Computed values

In₂AlSb₃ (space group I4/mmm, #139), [110] axis strained uniaxially by -1.5%
functional: MACE-MPA-0 (machine-learned potential)
strain energy Es: 2.036 meV/atom
σ_uniaxial (tensile > 0): -1.646 GPa

In₆AlSb₇ (space group R3m, #160), [0001] axis strained uniaxially by -2%
functional: PET-OMAD-S (machine-learned potential)
strain energy Es: 3.033 meV/atom
σ_uniaxial (tensile > 0): -1.372 GPa

Ga₅Al₂P₃Sb₄ (space group R3m, #160), +3% isotropic strain within the (0001) plane
functional: vdW-DF2
strain energy Es: 14.70 meV/atom
half-trace of the in-plane stress tensor (compression negative): 2.654 GPa

Sc₃HfCo₄ (space group Pmmm, #47), -1.5% isotropic strain within the (001) plane
functional: MACE-MPA-0 (machine-learned potential)
strain energy Es: 4.918 meV/atom
half-trace of the in-plane stress tensor (compression negative): -3.507 GPa

β-Li₃N, shear strain of +1.5% between the [112̄0] and [11̄00] directions
functional: CHGNet 0.3.0+D3(BJ) (machine-learned potential)
strain energy Es: 0.268 meV/atom
shear component of the stress tensor: 0.429 GPa

Ga₄B₃As₇ (space group R3m, #160), -1% isotropic strain within the (0001) plane
functional: DFT (PBEsol)
strain energy Es: 2.326 meV/atom
half-trace of the in-plane stress tensor (compression negative): -2.005 GPa

wurtzite-stannite Ag₂HgSnSe₄, +2% [001] uniaxial strain, lateral dimensions fixed
functional: SOGGA
strain energy Es: 2.845 meV/atom
σ_uniaxial (tensile > 0): 1.711 GPa

hexagonal close-packed Lu, [112̄0] axis strained uniaxially by +0.75%
functional: SevenNet-l3i5 (machine-learned potential)
strain energy Es: 0.194 meV/atom
σ_uniaxial (tensile > 0): 0.274 GPa